First-principles data

clean Cu2O(111) slab, C atom (in C5HF6O2; bonded to 3 F and C; one of 2 alike) of reacted hexafluoroacetylacetone (enol) (split into C5HF6O2 (on Cu) and H (on O)), θ = 0.81 nm⁻² | HSE06 ΔSCF on r²SCAN+rVV10 geometries (remark: its lab check passed, but had no case like this; another termination may be more stable; the surface is metastable, as it has a lower form; includes a rearrangement of the slab; other products may be lower; less sure, as electrons probably drifted into a level that the hole pulls down) | core-level C 1s binding energy (from the vacuum level of the adsorbate-free surface, calibrated to one measured line): 297.76 eV
Pt2 Si1 in I4/mmm, No. 139, free-standing wire, 0.65 nm across and running along [110],, Pt8Si4 per period, 12 atoms in total | r2SCAN | share of the bulk's bonds lost in the ideal cut (bonds of up to 2.97 Å): 33 % | share of undercoordinated atoms in the ideal cut: 92 %
amorphous InZnO_x (In/Zn = 1/1), metal with a share of the trapped electrons at interstitial H (charge -1; with two electrons trapped on metals) | LAK on r²SCAN geometries (remark: such values missed their lab check, which had only other elements; a learned potential made the glass; most sites may ionize in a larger cell; some sites aren't minima in HSE06; most sites include a lasting rearrangement of the glass; most sites are probably less stable than at charge +1) | size of the quadrupole coupling C_Q of ¹¹⁵In (mean over 38 sites where that is In): 271 MHz | size of the quadrupole coupling C_Q of ¹¹⁵In (lowest of 38 sites where that is In): 115 MHz | size of the quadrupole coupling C_Q of ¹¹⁵In (highest of 38 sites where that is In): 438 MHz | scatter (1σ) of the size of the quadrupole coupling C_Q of ¹¹⁵In (over 38 sites where that is In): 86 MHz | size of the quadrupole coupling C_Q of ¹¹⁵In (mean over the 12 sites where it's bonded to 3 O): 315 MHz | size of the quadrupole coupling C_Q of ¹¹⁵In (mean over the 19 sites where it's bonded to 4 O): 253 MHz
gas-phase formation of RhI3 and HCl from RhClI2 and HI by protonolysis | ωB97X-D3(BJ) (remark: a ground state's spin is unsure) | activation entropy at 298 K and 1 bar (from separated reactants, singlet path): -153.6 J/(mol K) | zero-point contribution to the activation enthalpy (from separated reactants, singlet path): 1.3 kJ/mol
hydroxylated (001) surface of monoclinic ZrO2 with 7.5 bridging OH groups per nm², O atom (in C7H12HfNO; bonded to H and Hf, and to Zr of the surface) of the adsorbed product of the step O-Hf(C5H5)(NMe2)2* + H2O → O-Hf(C5H5)(NMe2)(OH)* + HNMe2 (earlier: HfCp(NMe2)3 binds at O-H and loses NMe2 as HNMe2), θ = 0.93 nm⁻² | r²SCAN on r²SCAN+rVV10 geometries (remark: the product may have lower forms) | Bader charge of O (ground state): -1.28 e | Bader charge of O (with the core hole, counting its charge): -0.87 e | adsorbate's gain of Bader electrons with the core hole (which overstates the charge transfer): 0.19
beta-Ga2O3 (010) (clean surface), Cl atom (bonded to Hf; Cl-Hf 2.36 Å) of intact adsorbed HfCl4, θ = 0.73 nm⁻² | HSE06 ΔSCF on r²SCAN+rVV10 geometries (remark: not checked against measurements; the surface is metastable, as it has a lower form; at best metastable, as a reacted form is lower; a bond of the surface opens) | core-level Cl 2p3/2 binding-energy shift (relative to Cl bonded to Hf in gaseous HfCl4): -2.05 eV
gaseous TeMePh, name: methyl(phenyl)tellurium | binary-encounter-Bethe (BEB) theory on Hartree-Fock orbitals with an ωB97M-V threshold (remark: not checked against measurements) | electron-impact ionization rate coefficient (Maxwellian electrons, kT = 2 eV): 1.4e-15 m³/s | electron-impact ionization rate coefficient (Maxwellian electrons, kT = 3 eV): 7.8e-15 m³/s | electron-impact ionization rate coefficient (Maxwellian electrons, kT = 5 eV): 3.8e-14 m³/s | electron-impact ionization rate coefficient (Maxwellian electrons, kT = 10 eV): 1.7e-13 m³/s
C1 Si1 in P63mc, No. 186, Si-site Mo at the Si-core Frank partial dislocation of vacancy character, 4H, 1/4[0001] Burgers vector, ⟨11-20⟩ line, (0001) fault, lowest core configuration found, one defect per 12.3 Å of dislocation line | r2SCAN | distance from Mo to its nearest atom (at the core, charge 0): 2.06 Å | Löwdin charge of Mo (at the core, charge 0): 0.96 e | Hirshfeld moment of Mo (at the core, charge 0): 1.54 μB | distance of its best site from the core's centre (charge 0): 2.0 Å | excess Voronoi volume of its best site in the clean core (charge 0): 13.7 %
m-HfO2, W interstitial, spin-polarized, total moment 1 μB at charge state +5 and 0 μB at charge state +4 | HISS (remark: the spin is unsure; an unsure charge correction; the host also self-traps holes; such barriers missed their lab check, and real ones can be far lower) | classical capture barrier from the configuration-coordinate curves (hole capture at charge +4): 0.63 eV | Marcus capture barrier (hole capture at charge +4): 0.58 eV
a-InGaZnO (In:Ga:Zn = 1:3:6), Zn atom (bonded to 4 O; to 5 O without the defect; 2.36 Å from the defect) at an O vacancy (charge 0; the missing O was bonded to 1 Ga and 3 Zn; nearest metals Ga at 1.6 Å, Zn at 1.6 Å, Zn at 2.1 Å, Zn at 2.4 Å and Ga at 3.4 Å) | HSE06 on r²SCAN geometries (remark: such values missed their lab check; a learned potential made the glass) | quadrupole coupling C_Q of ⁶⁷Zn: 39.8 MHz
the aqueous conversion of [Fe(C2H3O2)(OH)(H2O)4] (octahedral, quintet, ligand bound by 1 carboxyl O) to [Fe(C2H3O2)(OH)(H2O)3] (trigonal bipyramidal, quintet, ligand bound by 1 carboxyl O), balanced by liquid water; ligand, in any protonation state: acetate | LC-ωPBE-D3(BJ)/SMD//B3LYP-D4 with no outer waters (remark: not checked against measurements) | standard Gibbs energy change at 25 °C: -9.1 kJ/mol
gas-phase reaction MoOCl4 + SiF(OH)(OSiH3)2 → Mo(OSiF(OSiH3)2)(OH)Cl4, second reactant: a molecular model of a silanol beside a fluoride; surface modeled: silica | ωB97X-D3(BJ) | H-O distance (broken bond, in the product): 4.12 Å
elementary step (CH3)3CNH2* → CH3C(CH2)(CH3)NH2* + H* on O-covered Ru(0001) with 9.8 preadsorbed O atoms per nm², slab area 1.02 × 10⁻¹⁴ cm² per cell | harmonic transition-state theory on rev-vdW-DF2 (remark: this method missed its lab check on clean surfaces' barriers; any barrier to entering the layer is left out; may be too fast, as any rise to the separated fragments isn't counted) | log10 of the reaction probability per collision from the gas (300 °C, if the layer doesn't block it): 0.0
CHNH adsorbed on Al-terminated D023-ZrAl3(110) | rev-vdW-DF2 | net Bader charge on the adsorbate: -1.49 e | work function change on adsorption (one adsorbate per 1.47 nm²): -0.15 eV | highest harmonic wavenumber of the adsorbate: 3307 cm-1
sulfur on the oxygen site near the a-HfO2/1L-WS2 interface, interface 1, depth 6.0 Å into a-HfO2, 3 hafnium neighbors | TASK (remark: one site in one model; a metastable level in HSE06; the same calculation in HSE06 missed its lab check) | transition level above valence band of monolayer WS2 (+2/+1): 1.02 eV
rs-ZnO with 4.17 cation% Na and 4.17 cation% In, zero pressure, one Zn44Na2In2O48 SQS | PBEsol (remark: the same calculation in r2SCAN+rVV10 missed its lab check) | energy relative to the wurtzite phase: 178.0 meV per formula unit